{"compound": "Cs2TeCl4I2", "space_group": "I4/mmm", "method": "DFT (r2SCAN)", "orientationally averaged electronic relative permittivity εr,∞": 3.785, "long-wavelength index of refraction (isotropic average)": 1.946}
{"compound": "BaSbO2Cl", "space_group": "Cmcm", "method": "GAM", "orientationally averaged electronic relative permittivity εr,∞": 3.717, "long-wavelength index of refraction (isotropic average)": 1.928}
{"compound": "IrSiSe", "space_group": "No. 14", "method": "DFT (PBEsol)", "remark": "doubtful", "orientationally averaged electronic relative permittivity εr,∞": 16.72, "mean phonon thermal conductivity κph at a temperature of 300 K [W/(m·K)]": 28.31, "orientation-averaged phonon thermal conductivity at room temperature for isotopically pure material [W/(m·K)]": 29.02, "long-wavelength index of refraction (isotropic average)": 4.089}
{"compound": "Sc2GaAlN4", "space_group": "P4/mmm", "method": "HLE16", "remark": "doubtful", "orientationally averaged electronic relative permittivity εr,∞": 9.120, "long-wavelength index of refraction (isotropic average)": 3.020}